Simulation summary

- tetragonal YScRh2 (space group P4/mmm): r2SCAN ΔH_f -0.93 eV atom⁻¹
- hexagonal Ni2TaGa (space group P63/mmc): r2SCAN calculated bandgap 0.00 eV